Crystal & Space group & Case & Theory & Atomic volume [Å3/atom] \\
\hline
BeO$_2$ (beryllium peroxide) & Pa$\bar{3}$, No. 205 & (001) plane strained biaxially by +1% & DFT (r2SCAN) & 7 \\